Computed values

MnPt₂Se₆ (C2/m) / r²SCAN / shear elastic modulus 16 GPa / elastic modulus (E) 40 GPa
TlTeI3 (P21/c), temperature: 900, bands: hse06, carriers: holes, doping: 19 / r2SCAN's bands fitted to HSE06's (with spin-orbit coupling) / E_CBM − E_VBM of the bands used (HSE06+SOC) 1.45 eV
HgMg₂O₃ (P-3m1) / r²SCAN / calculated energy gap 1.2 eV
Al₂CW₃ (P4₁32), (210) face / r²SCAN / work function φ 4.4 eV